DFT results

1. BaPtSn (P2_13): SG4 ΔEf -0.82 eV/atom
2. TiPt2Se5Te (P3m1): r²SCAN-L (remark: doubtful: it includes the strain energy of another functional's geometry) ΔEf -0.60 eV/atom
3. LaFeIrGa2 (I-4m2): MS-PBEl (remark: doubtful: it includes the strain energy of another functional's geometry) ΔEf -0.51 eV/atom
4. TiMoCo3Pt3 (P-4m2): r2SCAN (remark: doubtful) ΔEf -0.32 eV/atom
5. ordered Ga0.5Al0.5As (P6_3mc): rev-vdW-DF2 ΔEf -0.17 eV/atom
6. ScTiPbN (P-3m1), P-3m1 order with 17% unlike pairs: LDA (remark: doubtful: it includes the strain energy of another functional's geometry) ΔEf -1.38 eV/atom
7. C5H10N2Te2 (C2/c): LDA (remark: doubtful: it includes the strain energy of another functional's geometry) ΔEf -0.05 eV/atom
8. Sc3S4 (I-43d): PBEsol ΔEf -1.90 eV/atom